Computed values

r2SCAN gives N4 Sr2 Ti1 W1 in P4mm a volume of 14.9 Å^3/atom.

HSE06 gives Hf2 O21 Ta2 Zr6 in Ima2 a theoretical band gap of 4.30 eV.

r2SCAN+U gives Cs4Cu6O5 in P-62c (temperature: 300) a κ_ph ∥ c (300 K, BTE, r2SCAN with Hubbard U) of 0.38 W m-1 K-1.

Meep, on r2SCAN+rVV10 with the gap of HSE06 gives Li4In7AlGe4Sb4 in R3m (gap: HSE06, wavelength: 365, period: 100, width: 30, height: 200) a transmittance of the wire-grid polariser at a wavelength of 365 nm of 49 %.

r2SCAN gives Fe2 Pd1 in Immm a net magnetic moment μ of 2.13 μB per atom.

r2SCAN gives Y2B5 in P21/c a bulk modulus B of 131 GPa.

r2SCAN predicts that Mn3GeO8 in Pmmm has a phonon MFP at 50% of cumulative κ_L at 300 K from the Boltzmann transport equation with r2SCAN of 68.1 nm and a relative weight of four-phonon processes in the scattering of heat-conducting phonons at 300 K (r2SCAN Boltzmann transport) of 3.2 %.

Boltzmann equation in r2SCAN+rVV10 gives Ba2CeThAs4 in Imma (temperature: 300) a lattice thermal conductivity (κ_xx + κ_yy + κ_zz)/3 at 300 K (r2SCAN, BTE) of 5.61 W m-1 K-1, a r2SCAN BTE phonon thermal conductivity κ_ph in the direction of poorest heat conduction at 300 K of 5.25 W m-1 K-1, a max-to-min anisotropy ratio of the phonon thermal conductivity at 300 K from r²SCAN BTE calculations of 1.17, a mean relative phonon linewidth at 300 K (BTE, r2SCAN) of 0.66 % and a fractional contribution of intermode tunnelling to κ_ph at T = 300 K from the phonon Boltzmann equation in r2SCAN of 2.49 %.

HSE06 gives Ga2 Mg2 O5 in C2/m a theoretical smallest valence-to-conduction band separation at the same k-point of 4.02 eV and a theoretical band-gap energy (incl. SOC) of 4.02 eV.

r2SCAN predicts that chalcopyrite BeGeN₂ (carriers: holes, per-atom: 0.1) has a r2SCAN superconducting transition temperature at a doping of 0.1 holes per atom of 2.7 K, a T_c (anisotropic, r2SCAN, 0.1 holes/atom) of 2.8 K, a r2SCAN electron-phonon coupling constant λ at a doping of 0.1 holes per atom of 0.41 and a logarithmic average phonon frequency ω_log at 0.1 holes per atom in r2SCAN of 54.0 meV.

r2SCAN predicts that an Au1 S1 Tl1(100) slab in Cmcm has a specific surface energy of 0.15 J/m2.

r2SCAN predicts that Ge1 K7 O8 P1 in P2₁ (temperature: 300) has a lattice thermal conductivity along [001] at 300 K obtained by solving the BTE with r2SCAN force constants of 0.78 W m-1 K-1.